DFT results

Formula & Case & Functional & Remark & Log10 of the rate constant in cm³ molecule⁻¹ s⁻¹ (100 °C, high-pressure limit) & Log10 of the rate constant in cm³ molecule⁻¹ s⁻¹ (200 °C, high-pressure limit) & Log10 of the rate constant in cm³ molecule⁻¹ s⁻¹ (300 °C, high-pressure limit) & Log10 of the rate constant in cm³ molecule⁻¹ s⁻¹ (400 °C, high-pressure limit) \\
\hline
SiH3 + H2 abstraction channel of the gas-phase H + SiH4 reaction & - & transition-state theory with Eckart tunneling on CCSD(T)//ωB97X-D3(BJ) & this method's rates of abstraction were about tenfold off measurements & -12.3 & -11.8 & -11.4 & -11.1 \\
gas-phase reaction Ru(C2H5)Cp(CO)2 + C6H5OH → Ru(OC6H5)(C2H5)(CO)2 + CpH & second reactant: a molecular model of a phenolic hydroxyl; surface modeled: an oxidised carbon mask, or a resist & transition-state theory with Eckart tunneling on r²SCAN-D4//ωB97X-D3(BJ) & not checked against measurements; part of the path wasn't followed, so the barrier may be higher & -28.1 & -25.6 & -23.9 & -22.7 \\
gas-phase ligand exchange Cu(Me-amd) + Al(CH3)3 → Cu(CH3) + Al(Me-amd)(CH3)2 & Me-amd: N,N'-dimethylacetamidinate & transition-state theory with Eckart tunneling on r²SCAN-D4//ωB97X-D3(BJ) & not checked against measurements; in ωB97M-V at 300 °C it's limited by collisions, so only an upper bound; overstated, as the saddle lies below the reactants & -9.5 & -9.4 & -9.4 & -9.4 \\
gas-phase reaction Zr(N(CH3)2)4 + cyclo[NHSiH2NHSiH2] → Zr(cyclo[NSiH2NHSiH2])(N(CH3)2)3 + HN(CH3)2 & second reactant: a molecular model of a silazane ring of two Si; surface modeled: silicon nitride & transition-state theory with Eckart tunneling on ωB97M-V//ωB97X-D3(BJ) & not checked against measurements; a structure keeps a stray imaginary mode; overstated, as the saddle lies below the reactants & -15.5 & -15.5 & -15.5 & -15.5 \\
protolysis reaction MoCl4(g) + CH3CH(CH3)OH(g) → Mo(CH3CH(CH3)O)Cl3(g) + HCl(g) & - & transition-state theory with Eckart tunneling on PW6B95-D3(BJ)//ωB97X-D3(BJ) & the same calculation in ωB97M-V missed its lab check on rates; overstated, as the saddle lies below the reactants & -14.5 & -14.5 & -14.5 & -14.5 \\
the gas-phase abstraction NbBr5 + H → NbBr4 + HBr & - & transition-state theory with Eckart tunneling on PW6B95-D3(BJ)//ωB97X-D3(BJ) & not checked against measurements & -10.0 & -9.9 & -9.9 & -9.8 \\
the gas-phase reaction CH3CH2SH + cyclo[OSiH2OSiH2OSiH2] → CH3CH2SSiH2OSiH2OSiH2OH & second reactant: a molecular model of a siloxane ring of three Si; surface modeled: silica & transition-state theory with Eckart tunneling on PW6B95-D3(BJ)//ωB97X-D3(BJ) & not checked against measurements & -33.1 & -29.2 & -26.7 & -24.9 \\
GeCl4 + SiH2I2 → GeCl3I + SiH2ClI (gas-phase ligand exchange) & - & transition-state theory with Eckart tunneling on PBE0-D3(BJ)//ωB97X-D3(BJ) & not checked against measurements & -33.5 & -29.6 & -27.0 & -25.2 \\